{"formula": "Nb5CN4", "sg": "I4/m", "xc": "DFT-PBEsol", "heat of formation [eV/atom]": -1.09}
{"formula": "Ag2CuSn", "sg": "Pm", "case": "(010) surface, 20.6 Å film", "xc": "DFT-PBEsol", "mean distance to the closest neighbouring atom [Å]": 2.745, "separation of the film's two opposite outermost atomic planes [Å]": 18.70, "shortest interatomic distance [Å]": 2.632}
{"formula": "LiCsBr₂", "sg": "P4/nmm, #129", "case": "V_{Br} (q = 0) center (6-fold site), 32 atoms per supercell", "xc": "DFT (r2SCAN)", "total spin moment per cell [μB]": 1, "maximum local spin moment [μB]": 0.028}
{"formula": "Sn2CGe", "sg": "R3m", "xc": "DFT-PBEsol", "lattice constant a [Å]": 3.901, "unit cell dimension c [Å]": 19.84}
{"formula": "SnSi₃", "sg": "P1, #1", "case": "B_{Si} center (site 9 of 9), 1-in-18 replacement", "xc": "DFT-PBEsol", "energy of substitution [eV]": 0.06}
{"formula": "WCTe", "sg": "Cmc21", "case": "sheet, 2 layers", "xc": "DFT (LDA)", "E_vac − EF [eV]": 4.50}
{"formula": "Al₂NiCo", "sg": "P4/mmm, #123", "case": "(1 1 0) face, slab thickness = 8.0 Å", "xc": "DFT (r2SCAN)", "mean distance to the closest neighbouring atom [Å]": 2.416, "separation of the film's two opposite outermost atomic planes [Å]": 6.194, "shortest interatomic distance [Å]": 2.372}
{"formula": "VMoS₄", "sg": "Pmmn, #59", "case": "two-dimensional structure, 2-layer", "xc": "PBE+D3(BJ)", "E_vac − EF [eV]": 5.95}